Q: What does r²SCAN give for the (11-20) surface of Ru5Ni2 (R-3m) (4.0 Å film)?
A: The average nearest-neighbour interatomic distance is 2.433 Å, the film thickness measured between the outermost atomic centers is 2.438 Å and the minimum atomic pair distance r_min is 2.288 Å.

Q: What does r2SCAN+SOC give for the point defect Va_Zr^{×} (8-fold site) in triclinic Zr3Pd4Sb4 (zirconium palladium antimonide) (No. 1) (33-atom cell, from the pure elements) (remark: doubtful: it includes the strain energy of another functional's geometry)?
A: The E_form is 2.42 eV.

Task: estimate the LAK result for the (010) face of monoclinic MgBe2S3 (magnesium beryllium sulfide) (No. 9) (5.5 Å film).
Answer: E_vac − E_CBM 2.52 eV

Task: estimate the r²SCAN result for Mo substituting for Nb in ZrNb3O6 (R-3) (1 in 12).
Answer: total spin magnetic moment of the cell 1 μB and max. atomic spin moment ms 0.634 μB

Q: What does optPBE-vdW give for BaZrPd2Sb2 (P-3m1)?
A: The N(E) within ~0.2 eV of EF is 0.496 states/eV per atom.

As measured, YbAgGe (P-62m) has a C11 of 61.8 GPa (hexagonal, single crystal, 4.2 K, zero field, ultrasonic phase comparison).
Q: What does GGA-PBEsol give for hexagonal YbAgGe (ytterbium silver germanide) (No. 189)?
A: The N(E) within ~0.4 eV of EF is 4.107 states/eV per atom, the VRH shear modulus G is 38.71 GPa, the Young's modulus (Voigt–Reuss–Hill average) is 100.0 GPa, the elastic stiffness constant C11 is 120.9 GPa, the elastic stiffness constant C12 is 51.41 GPa and the elastic stiffness constant C13 is 66.07 GPa.

Q: What does GGA-PBEsol give for VAl4O7 (Cmcm)?
A: The theoretical widest band gap in the vicinity of the Fermi level is 3.388 eV and the theoretical HOMO-LUMO gap is 0.000 eV.

Q: What does HISS give for the (100) face of tetragonal Cs2MnF2Cl4 (No. 139) (6.9 Å film)?
A: The E_vac − E_CBM is 5.51 eV.